Simulation summary

Ba-Mg-Pt-Ag compound BaMg₂PtAg [I4mm]
functional: r²SCAN
volume: 24.5 A^3/atom

La-Ni-Ga compound La₃NiGa₂ [Pnma]
functional: r²SCAN
V_zz(Ni): 7.73 ×10²¹ V/m²
EFG asymmetry parameter η at the Ni site: 0.05
absolute value of the nuclear quadrupole coupling constant of nickel: 30.3 MHz
highest-frequency Ni NQR line: 15.1 MHz

In2Hf3Se6 [C2/m]
functional: r2SCAN+rVV10
imaginary part of the interband dielectric function at 0.5 eV: 12
imaginary part of the interband dielectric function at 0.75 eV: 4.9
imaginary part of the interband dielectric function at 1 eV: 2.3
imaginary part of the interband dielectric function at 1.25 eV: 1.3
imaginary part of the interband dielectric function at 1.5 eV: 1.3
imaginary part of the interband dielectric function at 2 eV: 3.7

KYC₈O₈ [P4/mcc]
functional: r²SCAN
electron DOS effective mass: 1.3 m₀
effective density of states in the conduction band at 300 K: 3.5e+19 per cm³
gap to the next-higher conduction band: 0.18 eV
valence-band hole effective mass: 2.7 m₀
m_h* (DOS): 8.2 m₀
effective density of states in the valence band at 300 K: 5.9e+20 per cm³

Li₃Cr₃GeO₈ [R3̄m]
functional: r2SCAN+U
volume: 9.4 A^3/atom

Ba-Ca-Al compound Ba₃CaAl₈ [R3m]
functional: r²SCAN
imaginary part of the interband dielectric function at 0.5 eV: 64
imaginary part of the interband dielectric function at 0.75 eV: 55
imaginary part of the interband dielectric function at 1 eV: 32
imaginary part of the interband dielectric function at 1.25 eV: 28
imaginary part of the interband dielectric function at 1.5 eV: 29
imaginary part of the interband dielectric function at 2 eV: 18

manganese gallium oxide (MnGaO₃) [Cmcm]
functional: r2SCAN+U
electron DOS effective mass: 2.0 m₀
effective density of states in the conduction band at 300 K: 7.1e+19 per cm³
splitting between the lowest CB and the next like-spin CB: 0.12 eV
valence-band hole effective mass: 4.1 m₀
m_h* (DOS): 4.8 m₀
effective density of states in the valence band at 300 K: 2.7e+20 per cm³

Ba-Pt-Ga compound Ba₃PtGa₂ [C2/c]
functional: r²SCAN
mean Bader charge on barium atoms: 1.10 e
mean Bader charge on platinum atoms: -1.64 e
mean Bader charge on gallium atoms: -0.83 e

W-Pt-Ag compound WPt₂Ag [P4/mmm]
functional: r²SCAN
volume: 15.8 A^3/atom

CaZnOSe [P6₃mc]
functional: r²SCAN
absolute value of the nuclear quadrupole coupling constant of zinc: 18.9 MHz
highest-frequency Zn NQR line: 5.68 MHz
V_zz(O): 4.81 ×10²¹ V/m²
EFG asymmetry parameter η at the O site: 0.00
absolute value of the nuclear quadrupole coupling constant of oxygen: 2.98 MHz
highest-frequency O NQR line: 0.893 MHz

Y₂NS [P6₃/mmc]
functional: r²SCAN
L*: 63
a* value: -4
b*: 14
C*: 14

vanadium boride (V₃B₂) [P4/mbm]
functional: r²SCAN
C11: 590 GPa
C12: 104 GPa
C13: 138 GPa
C33: 493 GPa
C44: 227 GPa
C66: 192 GPa